Calculated properties

* RbNaMg2Bi2 in P4mm: SCAN V/N 33.7 Å³ per atom
* KZnB3O6 in P-1: DD-RSH-CAM calculated maximum gap around the Fermi energy 9.284 eV, calculated HOMO-LUMO energy gap ΔEHL 9.284 eV